First-principles data

[PBEsol] CsPdH3 in P63/mmc: softest optical mode frequency at q = 0 (negative if unstable) = 33.26 cm-1
[r2SCAN] CdPb6STe6 in R3m, -0.75% biaxial strain in the (0001) plane: softest optical mode frequency at q = 0 (negative if unstable) = 19.81 cm-1
[MACE-MPA-0 (machine-learned potential)] Hf3SnS8 in P2: softest optical mode frequency at q = 0 (negative if unstable) = 41.98 cm-1
[GFN1-xTB (tight binding)] wurtzite SiGe, +2.4% shear strain between [11-20] and [0001]: softest optical mode frequency at q = 0 (negative if unstable) = 62.32 cm-1
[HSE06] ZrCuAl5 in P4/mmm: softest optical mode frequency at q = 0 (negative if unstable) = 138.2 cm-1
[r2SCAN] sodium copper arsenide (Na2CuAs) in Cmcm, +1% uniaxial strain along [001]: softest optical mode frequency at q = 0 (negative if unstable) = 93.87 cm-1
[PBEsol] NaO2F2 in C2/m: softest optical mode frequency at q = 0 (negative if unstable) = 24.98 cm-1
[PET-OMat-S+D3(BJ) (machine-learned potential)] NaH2N in P-421m: softest optical mode frequency at q = 0 (negative if unstable) = 142.2 cm-1
[HSE06] K3H2F in Immm: softest optical mode frequency at q = 0 (negative if unstable) = 90.88 cm-1
[r2SCAN] Cs2SnCl2Br2 in I4/mmm (remark: doubtful): softest optical mode frequency at q = 0 (negative if unstable) = -74.68 cm-1
[LDA] cubic titanium disulfide, -2.25% biaxial strain in the (110) plane (remark: doubtful): softest optical mode frequency at q = 0 (negative if unstable) = 113.2 cm-1
[r2SCAN] Zn2STe in P3m1, +2.4% biaxial strain in the (11-20) plane, other dimensions held: softest optical mode frequency at q = 0 (negative if unstable) = 30.34 cm-1
[PBEsol] SnGe4Si in Imm2, at 4.5 GPa: softest optical mode frequency at q = 0 (negative if unstable) = 49.56 cm-1
[PBEsol] PdIr2Si2 in P-3m1: softest optical mode frequency at q = 0 (negative if unstable) = 111.5 cm-1
[CHGNet 0.3.0 (machine-learned potential)] Ba2AuIn3 in Cm, +3% biaxial strain in the (001) plane, other dimensions held: softest optical mode frequency at q = 0 (negative if unstable) = 23.60 cm-1
[r2SCAN] Mn-Al compound MnAl5 in P-62m, +1.5% biaxial strain in the (0001) plane: softest optical mode frequency at q = 0 (negative if unstable) = 183.6 cm-1
[PBEsol] Rh-Pt-Ni-Al compound Rh2PtNiAl4 in R-3m, +1.5% shear strain between [1-100] and [0001]: softest optical mode frequency at q = 0 (negative if unstable) = 97.09 cm-1
[rVV10] Ta2Se in P4/nmm, +2.4% uniaxial strain along [100]: softest optical mode frequency at q = 0 (negative if unstable) = 44.18 cm-1
[HSE06+D3(BJ)] 1T-tantalum disulfide, +3.6% uniaxial strain along [11-20]: softest optical mode frequency at q = 0 (negative if unstable) = 233.4 cm-1
[r2SCAN] BiO2 (bismuth dioxide) in C2/c, -2.4% uniaxial strain along [100], other dimensions held: softest optical mode frequency at q = 0 (negative if unstable) = 60.02 cm-1
[r2SCAN] barium strontium niobium oxide (Ba3SrNb2O9) in P-3m1, +1% uniaxial strain along [11-20]: softest optical mode frequency at q = 0 (negative if unstable) = -91.28 cm-1, mean high-frequency relative permittivity = 4.232, mean long-wavelength refractive index = 2.057
[PBEsol] Ti-Pd compound TiPd in Pmma, on the lattice of TiAg: softest optical mode frequency at q = 0 (negative if unstable) = 70.87 cm-1
[PBEsol] Al2In3PSb4 in R3m, +3% biaxial strain in the (0001) plane, other dimensions held: softest optical mode frequency at q = 0 (negative if unstable) = 27.97 cm-1
[PET-OMat-S (machine-learned potential)] hafnium indium tin nitride (Hf4InSnN2) in P-6m2: softest optical mode frequency at q = 0 (negative if unstable) = 49.57 cm-1